DFT results

CoPSe (cobalt phosphoselenide) in #61 by r2SCAN + SOC (remark: The undoped crystal's own electrons and holes change the coefficient by 10 μV/K or more up to 10¹⁹ per cm³ at 900 K, and the second set's often at heavier doping and lower temperature too. Those values hang on the gap, and on giving electrons and holes the same relaxation time. r2SCAN usually makes a gap too narrow. HSE06 gives these bands a gap of 1.45 eV) → intrinsic carrier conc. (T = 600 K) 4.1e+16 per cm³, intrinsic carrier conc. (T = 900 K) 1.5e+18 per cm³
potassium zinc phosphide (KZn4P3) in R-3m by HSE06 + SOC → intrinsic carrier conc. (T = 600 K) 1.3e+15 per cm³, intrinsic carrier conc. (T = 900 K) 1e+17 per cm³
Au<sub>3</sub>NbTe<sub>2</sub>Se<sub>2</sub> in #35 by r2SCAN + SOC (remark: The undoped crystal's own electrons and holes change the coefficient by 10 μV/K or more up to 10¹⁸ per cm³ at 900 K, and the second set's often at heavier doping and lower temperature too. Those values hang on the gap, and on giving electrons and holes the same relaxation time. r2SCAN usually makes a gap too narrow. HSE06 gives these bands a gap of 1.46 eV) → intrinsic carrier conc. (T = 600 K) 2.3e+15 per cm³, intrinsic carrier conc. (T = 900 K) 1.9e+17 per cm³
chalcopyrite CuBSe<sub>2</sub> in #122 by r2SCAN + SOC → intrinsic carrier conc. (T = 900 K) 1.7e+15 per cm³
β-tin selenide by HSE06 + SOC → intrinsic carrier conc. (T = 300 K) 7.3e+14 per cm³, intrinsic carrier conc. (T = 600 K) 1.9e+17 per cm³, intrinsic carrier conc. (T = 900 K) 1.8e+18 per cm³
InMo<sub>3</sub>Se<sub>3</sub> in #176 by r2SCAN + SOC (remark: The undoped crystal's own electrons and holes change the coefficient by 10 μV/K or more up to 10²⁰ per cm³ at 300 K, up to 10²⁰ at 600 K and up to 10²⁰ at 900 K, and the second set's often at heavier doping and lower temperature too. Those values, of which some even have their sign reversed, hang on the overlap, and on giving electrons and holes the same relaxation time. r2SCAN can close a real gap. HSE06 gives these bands no gap) → intrinsic carrier conc. (T = 300 K) 4.9e+19 per cm³, intrinsic carrier conc. (T = 600 K) 7.2e+19 per cm³, intrinsic carrier conc. (T = 900 K) 1.1e+20 per cm³
GeSi<sub>2</sub>As<sub>3</sub> in #12 by r2SCAN + SOC (remark: The undoped crystal's own electrons and holes change the coefficient by 10 μV/K or more up to 10¹⁸ per cm³ at 900 K, and the second set's often at heavier doping and lower temperature too. Those values hang on the gap, and on giving electrons and holes the same relaxation time. r2SCAN usually makes a gap too narrow. HSE06 gives these bands a gap of 1.24 eV) → intrinsic carrier conc. (T = 600 K) 1.2e+16 per cm³, intrinsic carrier conc. (T = 900 K) 4.3e+17 per cm³
Ag<sub>2</sub>SiO<sub>3</sub> (silver metasilicate) in #19 by r2SCAN + SOC (remark: The undoped crystal's own electrons and holes change the coefficient by 10 μV/K or more up to 10¹⁹ per cm³ at 900 K, and the second set's often at heavier doping and lower temperature too. Those values, of which some even have their sign reversed, hang on the gap, and on giving electrons and holes the same relaxation time. r2SCAN usually makes a gap too narrow. HSE06 gives these bands a gap of 2.00 eV) → intrinsic carrier conc. (T = 600 K) 8.9e+15 per cm³, intrinsic carrier conc. (T = 900 K) 4.4e+17 per cm³